Simulation summary

| Compound | Symmetry | Method | Computed least direct gap [eV] |
|---|---|---|---|
| ZrSeS | P3m1 | r²SCAN+D4 | 1.57 |